Computed values

## elementary step O₂* → 2O* on Ru(0001) in the presence of 1.9 acac* per nm², 1.59 nm² cell, acac: acetylacetonate
harmonic transition-state theory on rev-vdW-DF2 results
remark: this method missed its lab check on clean surfaces' barriers; any barrier to entering the layer is left out; no saddle, as the path falls straight to the products
log10 γ (reaction probability per gas-phase collision with the surface, no blocking by the layer, 300 °C): 0.0

## dissociation of adsorbed NH₃ into adsorbed NH₂ and H on O-precovered Mo(110) (10.7 O atoms per nm²), supercell area of 1.12 nm²
harmonic transition-state theory on optB88-vdW//rev-vdW-DF2 results
remark: the same calculation in rev-vdW-DF2 missed its lab check on clean surfaces' barriers; the layer has a lower arrangement that the search missed; the barrier may be too high, as the path starts above the reactants' lowest state; any barrier to entering the layer is left out
log10 γ (reaction probability per gas-phase collision with the surface, no blocking by the layer, 300 °C): -2.2